Computed values

Calculations on Ti4S2Se3Te3 [P3m1] with PET-OMat-S (machine-learned potential) (remark: doubtful: it includes the strain energy of another functional's geometry) yield a formation energy of -0.9 eV/atom.

With GGA-PBE, we obtain for LiYF4 (lithium yttrium fluoride) [R-3m, #166] a formation energy of -3.6 eV/atom.

With GGA-PBE, we obtain for Hf1 S6 Zr2 [P-3m1, #164] a theoretical density of 5.022 g/cm³, a mean NN distance of 2.695 Å, a unit cell dimension a of 4.420 Å, a lattice parameter c of 10.81 Å and a mean distance between the sulfur site and the 4 closest atoms of 2.706 Å.

Calculations on Co3 Fe4 Ni1 [Cmmm, #65] (uniaxially strained by +1.5% along [010], zero transverse strain) with r²SCAN yield a magnetic moment per atom of 2.3 μB/atom.